Computed values

* AlSSi [R-3m]: r2SCAN+D4 energy of a vacancy of S in a face 4.48 eV
* LaPS [Pnma], element: S, face: (0 0 1): r2SCAN+rVV10 energy of a vacancy of S in a face 4.25 eV